Calculations on trigonal CsRbNbF₆ (P-31c) with r²SCAN yield an n-type DOS effective mass of 32 m_0, a N_C (300 K) of 4.6e+21 cm^-3, a separation between the lowest conduction band and the next one of the same spin of 0.00 eV, an energy separation to the opposite-spin conduction band minimum of 0.43 eV, a m_dh* of 24 m_0 and an effective density of states in the valence band at 300 K of 2.9e+21 cm^-3.
With r²SCAN, we obtain for monoclinic AuAlS₂ (P2/c) an n-type DOS effective mass of 0.38 m_0, a N_C (300 K) of 5.8e+18 cm^-3, a gap to the next-higher conduction band of 0.45 eV, a hole effective mass m_p* of 0.40 m_0, a m_dh* of 0.50 m_0 and an effective density of states in the valence band at 300 K of 9e+18 cm^-3.
With r²SCAN, we obtain for FrSr2Nb3O10 (P4/mmm) an n-type DOS effective mass of 0.88 m_0, a N_C (300 K) of 2.1e+19 cm^-3, a gap to the next-higher conduction band of 0.52 eV, a hole effective mass m_p* of 3.3 m_0, a m_dh* of 6.7 m_0 and an effective density of states in the valence band at 300 K of 4.4e+20 cm^-3.
With r2SCAN+rVV10, we obtain for Rb3Mg2SnBr9 (P-3m1) an n-type DOS effective mass of 0.34 m_0, a N_C (300 K) of 5e+18 cm^-3, a gap to the next-higher conduction band of 0.78 eV, a hole effective mass m_p* of 1.6 m_0, a m_dh* of 3.6 m_0 and an effective density of states in the valence band at 300 K of 1.7e+20 cm^-3.
Calculations on Tl2FePd3S6 (P-3m1) with r²SCAN yield an n-type DOS effective mass of 2.3 m_0, a N_C (300 K) of 8.9e+19 cm^-3, a separation between the lowest conduction band and the next one of the same spin of 0.03 eV, a hole effective mass m_p* of 4.5 m_0, a m_dh* of 6.3 m_0 and an effective density of states in the valence band at 300 K of 3.9e+20 cm^-3.
Calculations on orthorhombic HgCdTe₂ (Pmn2₁) with r2SCAN+rVV10 yield an n-type DOS effective mass of 0.037 m_0, a N_C (300 K) of 1.8e+17 cm^-3, a gap to the next-higher conduction band of 0.88 eV, a hole effective mass m_p* of 0.68 m_0, a m_dh* of 0.87 m_0 and an effective density of states in the valence band at 300 K of 2e+19 cm^-3.
Calculations on orthorhombic CaCuScTe₂Se (Cmcm) with r²SCAN yield an n-type DOS effective mass of 0.69 m_0, a N_C (300 K) of 1.4e+19 cm^-3, a gap to the next-higher conduction band of 0.22 eV, a hole effective mass m_p* of 0.50 m_0, a m_dh* of 0.69 m_0 and an effective density of states in the valence band at 300 K of 1.4e+19 cm^-3.
With r2SCAN+rVV10, we obtain for TlAg2TcCl8 (P-1) an n-type DOS effective mass of 3.3 m_0, a N_C (300 K) of 1.5e+20 cm^-3, a separation between the lowest conduction band and the next one of the same spin of 0.38 eV, a hole effective mass m_p* of 0.64 m_0, a m_dh* of 1.5 m_0 and an effective density of states in the valence band at 300 K of 4.8e+19 cm^-3.